Calculated properties

Crystal & System & Method & Remark & Result \\
\hline
additional iridium atom in the amorphous Ta75Si25 matrix & relaxed from the largest voids, mean over sites & RPBE on r2SCAN geometries & the same calculation in r2SCAN missed its lab check; a learned potential made the glass; single hops understate the barrier to diffusion & barrier of the easiest single hop 1.09 eV; solution energy at the easiest hop's saddle (against bulk Ir) 0.91 eV \\
Br + La system (two neutral atoms in free space) & lowest electronic state found, head-on collision, by centre-of-mass energy & scalar-relativistic r2SCAN & not checked against measurements & distance of closest approach (at 300 eV) 0.943 Å; distance of closest approach (at 1000 eV) 0.689 Å; distance of closest approach (at 3000 eV) 0.4855 Å \\
Cu single atom on free-standing 1L 1H-MoS2 with an opposite-face S divacancy at minimum separation, at 4% biaxial tensile strain & - & HSE06+rVV10 on r2SCAN+rVV10 geometries & not checked against measurements; leaving the opening costs more & barrier to pass through the sheet from where it lands 0.92 eV \\
α-cristobalite SiO2(101) with 4.9 single silanols per nm² & surface O atom (bonded to H and Si, and to Al of the adsorbate; level with the adsorbate-free surface's top heavy atom) beside the adsorbed product of the step O-AlCl2* + H2O → O-AlCl(OH)* + HCl (earlier: AlCl3 monomer binds at O-H and loses Cl as HCl), coverage 0.61 per nm² & r2SCAN+rVV10 & the product may have lower forms & bond length O-H 0.97 Å; bond length O-Si 1.70 Å; bond length O-Al (to the adsorbate) 1.92 Å \\